Computed values

Compound  Space group  System  Method  Result  expt.
NOP  C2  -  r2SCAN  volume 12.7 Å^3/atom  -
O4Tl2W  P-3m1  -  r2SCAN  maximum eigenvalue of the hole effective-mass tensor 3.12 m0; splitting between the top two valence bands at the VBM 0.84 eV; minimum CB to CB+1 separation ΔE_min around the CBM 0.20 eV; minimum splitting between the top two valence bands near the VBM 0.41 eV; absolute CBM offset between spin channels 0.00 eV; absolute VBM offset between spin channels 0.00 eV  -
O9Ti3Y2  Cc  -  r2SCAN  volume 12.0 Å^3/atom  -
Zr2TaCN2  I4/mmm  -  PBEsol, at 300 K with vibrations  finite-temperature volume V at 300 K (DFT-PBEsol, vibrations included) 11.62 Å^3/atom  -
AsLaOTc  P4/nmm  -  r2SCAN  ρ 7.35 g cm⁻³; atomization energy per atom 5.96 eV per atom; DOS(E_F) 0.293 per eV per atom  -
Ba3NaSbSi  Pmn2_1  -  r2SCAN+rVV10 with independent particles and G0W0's gap, at long wavelengths  independent-particle birefringence Δn in the long-wavelength limit 0.170; n(0) (IPA) 3.42  -
Be3Pd  Pm-3m  -  r2SCAN  volume 9.9 Å^3/atom  -
MnS2  Pnnm  -  r2SCAN  ρ 3.50 g cm⁻³; energy relative to competing phases 90 meV atom⁻¹; atomization energy per atom 3.74 eV per atom  MnS2 (cubic, Pa-3): density = 3.463 g/cm³
AuCd2K3Sn2  C2/m  -  r2SCAN+rVV10  calculated energy gap 0.26 eV  -
ordered Ba0.5Sr0.5Hf0.5Zr0.5O3  P4mm  -  the Bethe-Salpeter equation (on r2SCAN's bands)  lowest singlet exciton binding energy from the Bethe–Salpeter equation 0.402 eV; first bright exciton energy above S_1 0.000 meV; total oscillator strength per unit volume of the lowest-energy bright exciton 0.43 per nm³; first bright exciton's oscillator strength in its most strongly absorbed polarisation 0.6 per nm³; E(S_1) − E(T_1) 41.2 meV  -
CdGaSbSe  R3m  temperature: 300, grain: 50  r2SCAN+rVV10  phonon thermal conductivity at 50 nm grain size normalized to the bulk value (r2SCAN with dispersion, 300 K) 39 %  -
SnO  P21/c  -  optB86b-vdW  ρ 5.69 g cm⁻³; energy relative to competing phases 28 meV atom⁻¹  SnO (tetragonal, PbO (red) type, P4/nmm): density = 6.4 g/cm³ (X-ray)